Q: What does DFT (PBEsol) give for Pb2Ti4O9F2 (space group No. 12) ((010) in-plane biaxial strain of +1%)?
A: The cell volume per atom is 12.5 Å^3/atom.

Task: estimate the OFR2 result for LuRuZn4 (space group No. 216).
Answer: cell volume per atom 14.7 Å^3/atom

Q: What does PET-OMat-S+D3(BJ) (machine-learned potential) give for ZnGa2S4 (space group No. 164)?
A: The cell volume per atom is 20.5 Å^3/atom.

Q: What does r2SCAN meta-GGA give for YCo (space group No. 63) (uniaxially strained by -2% along [100])?
A: The cell volume per atom is 20.0 Å^3/atom.